Simulation summary

## o-Hf₀.₅Zr₀.₅O₂(100)/a-SiO₂ heterostructure, O atom (bonded to 1 Si at 1.60 Å and 1 Hf at 2.03 Å with an angle of 100°; 4.4 Å from the defect's centre; 0.7 Å into the amorphous SiO2 from the interface) at an O vacancy (charge 0; 0.6 Å into the amorphous SiO2 from the interface) in a stack
r2SCAN ΔSCF on HSE06 geometries results
remark: atoms' shifts narrowly missed their lab check; one small model of the interface; the alloy is an ordered stand-in; includes a wider rearrangement of the stack
O 1s binding energy shift with respect to the same atom without the defect: 0.00 eV

## In-Ga-O in the amorphous phase (In:Ga at. ratio 1:1), O atom (neighbours Ga at 1.88 Å (which has 4 O), Ga at 1.91 Å (4 O), In at 2.18 Å (5 O), In at 2.26 Å (5 O)), melt-quench model no. 8, without defects
r2SCAN ΔSCF results
remark: not checked against measurements; a learned potential made the glass
XPS chemical shift ΔE_b of the O 1s level relative to its mean in the defect-free film: 0.93 eV